Ru4Rh2CoNiAl8 (Cmmm) by PBEsol -> mean distance from Co to its 14 nearest neighbours 2.710 Å